Task: estimate the r2SCAN+rVV10 result for a 3-layer stack of BN in Ab Ca Ab stacking (sites lettered from the bottom, anions in capitals, in an applied vertical field D/ε0, positive upward, atoms held fixed, steps are vacuum above minus below, without the applied field's own drop) (remark: not checked against measurements).
Answer: ΔV at D/ε$_0$ = -2 V/nm -1235.0 mV, ΔV at D/ε$_0$ = -1 V/nm -617.5 mV, ΔV at D/ε$_0$ = -0.4 V/nm -247.0 mV, ΔV at D/ε$_0$ = 0 V/nm 0.0 mV, ΔV at D/ε$_0$ = 0.4 V/nm 247.1 mV and ΔV at D/ε$_0$ = 1 V/nm 617.5 mV

Q: What does LDA give for 1L-WS$_2$ on 1L-MoS$_2$ (R-type, AbA CaC) (sites lettered from the bottom, anions in capitals, strained to a common lattice, in an applied vertical field D/ε0, positive upward, atoms held fixed, steps are vacuum above minus below, without the applied field's own drop) (remark: not checked against measurements)?
A: The ΔV at D/ε$_0$ = -2 V/nm is -1944.1 mV, the ΔV at D/ε$_0$ = -1 V/nm is -909.8 mV, the ΔV at D/ε$_0$ = -0.4 V/nm is -289.3 mV, the ΔV at D/ε$_0$ = 0 V/nm is 124.4 mV, the ΔV at D/ε$_0$ = 0.4 V/nm is 538.0 mV and the ΔV at D/ε$_0$ = 1 V/nm is 1158.7 mV.